Calculated properties

Formula; Case; Functional; Remark; Ligand-uptake reaction energy [eV]
Ru(0001) with an adatom; reaction Ru(CO)4* + CO(g) → Ru(CO)5* at the added Ru atom (originally bonded to 3 Ru), 1.57 nm² cell; rev-vdW-DF2//r2SCAN+rVV10; "not checked against measurements; a state may be metastable; its electronic state is in doubt"; -0.95
SnF₄(001) facet; reaction Sn* + F* + HI(g) → SnI* + HF(g) at a top Sn atom (originally bonded to 6 F), in-plane supercell area: 1.65 nm2; rev-vdW-DF2//r2SCAN+rVV10; not checked against measurements; -0.69
adsorbate-free In₂O₃(111) (bixbyite); reaction In(dmae)* + Hdmae(g) → In(dmae)2* + H* (on O) (dmae = 2-dimethylaminoethoxide) at a top In atom (originally bonded to 5 O), in-plane supercell area: 1.78 nm2; ωB97M-V//r2SCAN+rVV10; "not checked against measurements; a state may be metastable"; -1.00
β-ZrF₄(100) with one added ZrF₄ unit; reaction Zr(CH3)2* + F* + CH4(g) → Zr(CH3)3* + HF(g) at the added Zr atom (originally bonded to 6 F), in-plane supercell area: 1.54 nm2; r2SCAN+rVV10; not checked against measurements; 2.90
fluorinated α-Al2O3(0001), with 10.2 F per nm²; reaction Al* + F* + Hhfac(g) → Al(hfac)* + HF(g) at a top Al atom (originally bonded to 3 F and 3 O), in a rebuilt form of the surface, 1.37 nm² cell; RPBE//r2SCAN+rVV10; "not checked against measurements; the starting site has a lower form; the surface has many rebuilt forms, and lower ones may exist"; 0.11
amorphous HfF4; reaction Hf* + pyridine(g) → Hf(py)* (py = pyridine) at a top Hf atom (originally bonded to 6 F), 1.39 nm² cell; HSE06-D3(BJ)//r2SCAN+rVV10; "not checked against measurements; one site of one small amorphous model"; -1.77
m-HfO₂(-111), clean surface; reaction Hf(hfac)* + Hhfac(g) → Hf(hfac)2* + H* (on O) at a top Hf atom (originally bonded to 6 O), in-plane supercell area: 1.31 nm2; ωB97M-V//r2SCAN+rVV10; "not checked against measurements; a state may be metastable"; -2.49
5-fold site on the ScF₃(100) surface; reaction Sc* + F* + Zn(C2H5)2(g) → Sc(C2H5)* + ZnF(C2H5)(g) at a top Sc atom (originally bonded to 5 F), in-plane supercell area: 1.62 nm2; ωB97M-V//r2SCAN+rVV10; not checked against measurements; 1.65